A-lanthanum(III) oxide, Si_O (6-fold site), 1 in 18 by DD-RSH-CAM (remark: doubtful: the k-mesh, or the interpolation on it, may be too coarse) → calculated energy gap between occupied and unoccupied states 1.221 eV
Ag2CdSiS4 (space group Pmn21), Ni substituting for Cd, 1 in 4 by DFT (PBEsol) → calculated energy gap between occupied and unoccupied states 0.000 eV
triclinic C2GeSi2Sn (space group P1), Sn_Ge^0, 24-atom cell by B1WC (remark: doubtful: the run may have ended in a false, metastable or unconverged electronic or spin state) → calculated energy gap between occupied and unoccupied states 0.000 eV
orthorhombic Ag2GeSiTe4 (space group Fmm2), Au_Ge, 1 in 4 by DFT (r2SCAN) → calculated energy gap between occupied and unoccupied states 0.000 eV
K2Cu3Se4O12 (space group P-1), P substituting for O (site 5 of 6), 1 in 24 by HISS → calculated energy gap between occupied and unoccupied states 2.419 eV, net spin magnetic moment per cell 7 Bohr magnetons, largest atomic spin magnetic moment 0.823 Bohr magnetons
rhombohedral BrCl2Rb (space group R-3m), Te_Br, 1 in 12 by PBE0 → calculated energy gap between occupied and unoccupied states 1.922 eV, net spin magnetic moment per cell 1 Bohr magnetons, largest atomic spin magnetic moment 0.586 Bohr magnetons
monoclinic Al3AsGa4Sb6 (space group Cm), Zn_Ga (site 3 of 4), 1 in 12 by optB88-vdW → calculated energy gap between occupied and unoccupied states 0.000 eV
triclinic Se8Sn3Zr (space group P-1), Bi_Sn (site 1 of 2), 1 in 6 by optB86b-vdW → calculated energy gap between occupied and unoccupied states 0.000 eV
In6GaPAs6 (space group P1), neutral In vacancy (site 4 of 6), 42-atom cell by SOGGA11 → calculated energy gap between occupied and unoccupied states 0.000 eV
B-V2O5 (space group C2/c), C substituting for O (site 1 of 3), 10% C by WC → calculated energy gap between occupied and unoccupied states 0.000 eV
monoclinic Hg5SSeTe3 (space group Cm) by hybrid DFT (HSE06) → calculated energy gap between occupied and unoccupied states 0.051 eV
monoclinic CdMg3O7Zn3 (space group Cm), Vac_Zn^0 (site 1 of 3), 28-atom cell by HISS → calculated energy gap between occupied and unoccupied states 1.451 eV, net spin magnetic moment per cell 2 Bohr magnetons, largest atomic spin magnetic moment 0.785 Bohr magnetons
tetragonal In5P4Sb (space group I-4m2), S_P (site 2 of 2), 25% S by DFT-LDA → calculated energy gap between occupied and unoccupied states 0.000 eV
monoclinic Al5Ga2GeSb8 (space group C2), far pair by DFT (PBEsol) → calculated energy gap between occupied and unoccupied states 0.000 eV
GaAl7P3As5 (space group Pm), Zn substituting for Al (site 6 of 7), 1 in 14 by hybrid DFT (HSE06) → calculated energy gap between occupied and unoccupied states 0.000 eV
monoclinic CaN4P2 (space group Cc), Vac_N^0 (site 2 of 4), 28-atom cell by DD-RSH-CAM → calculated energy gap between occupied and unoccupied states 2.399 eV, net spin magnetic moment per cell 1 Bohr magnetons, largest atomic spin magnetic moment 0.117 Bohr magnetons
Pb2SnS2Se (space group Pm), neutral Pb vacancy (site 3 of 4), 24-atom cell by r²SCAN+rVV10 → calculated energy gap between occupied and unoccupied states 0.000 eV
trigonal Al2AsIn2Sb3 (space group P3m1), Vac_Al^0 (next to 1 As and 3 Sb), 32-atom cell by PBEsol0 → calculated energy gap between occupied and unoccupied states 0.000 eV
orthorhombic GeO8Sn3 (space group C222), Vac_Sn^0 (site 1 of 2), 36-atom cell by HISS → calculated energy gap between occupied and unoccupied states 1.717 eV, net spin magnetic moment per cell 4 Bohr magnetons, largest atomic spin magnetic moment 0.821 Bohr magnetons
Ca4NiO6 (space group R-3c), Se substituting for O, 1 in 24 by LDA+U → calculated energy gap between occupied and unoccupied states 0.509 eV
monoclinic AsGa3In2Sb4 (space group Cm), Sb_Ga^0 (site 2 of 3), 30-atom cell by hybrid DFT (HSE06) → calculated energy gap between occupied and unoccupied states 0.000 eV
rock-salt tin(II) selenide, Lu_Sn, 1 in 16 by rev-vdW-DF2 → calculated energy gap between occupied and unoccupied states 0.000 eV
monoclinic As7GaIn6 (space group Cm), Pb_In (site 6 of 6), 1 in 18 by DFT (r2SCAN) → calculated energy gap between occupied and unoccupied states 0.000 eV
tetragonal CdO2Zn (space group I-42d) by vdW-DF3-opt2 → calculated energy gap between occupied and unoccupied states 0.056 eV